Within HSE06+D3(BJ), C<sub>22</sub>H<sub>18</sub>O<sub>2</sub> (P-1) (at 2 GPa) (remark: doubtful) is found to have a CBM effective mass of 4.67 m_e.
Within r2SCAN+D3(BJ), N (P6<sub>3</sub>/mmc) (+2% biaxial strain in the (0001) plane, other dimensions held) is found to have a CBM effective mass of 1.69 m_e.
Within LDA, RuAs4 (C2221) (remark: doubtful: the gap is so narrow that the bands may be inverted) is found to have a CBM effective mass of 0.35 m_e.
Within r2SCAN+SOC, CdAl2O4 (Imma) is found to have a CBM effective mass of 0.32 m_e.
Within HSE06+D3(BJ), C<sub>26</sub>H<sub>8</sub>I<sub>2</sub>F<sub>14</sub>N<sub>2</sub>O<sub>4</sub> (P-1) is found to have a CBM effective mass of 3.44 m_e.
Within PBEsol, Sc3Y2Ga2N7 (R3m) (at 3 GPa) is found to have a CBM effective mass of 0.33 m_e.
Cs2LiInCl6 (Fm-3m) (on the lattice of Cs2LiFeCl6) was studied in LDA, where its CBM effective mass equals 0.47 m_e.
BaPbPCl (R3m) was studied in PBEsol, where its CBM effective mass equals 0.30 m_e.